Simulation summary

β-silicon nitride, C-for-Si substitution next to a C-for-Si substitution (C_{Si}–C_{Si}), charge -2, atom: N with 2 Si at 1.62 Å, 2.7 Å from the defect
functional: HSE06 ΔSCF on r2SCAN geometries
remark: such values missed their lab check
core-level N 1s binding-energy shift (relative to the same site in the perfect crystal): -3.43 eV
core-level N 1s binding-energy shift (relative to the mean over N's sites in the perfect crystal): -3.33 eV

non-crystalline SiO2 carrying 4.1 OH per nm² of surface, N atom (in a molecule with no bond to the surface; bonded to 2 H and C; accepting an H bond from O) of intact adsorbed (3-aminopropyl)triethoxysilane, 0.69 nm⁻² coverage
functional: HSE06 ΔSCF on r2SCAN+rVV10 geometries
remark: not checked against measurements; one small patch, and a learned potential made the glass; the surface is metastable, as it has a lower form
core-level N 1s binding-energy shift (relative to N bonded to 2 H and C in gaseous APTES): 0.54 eV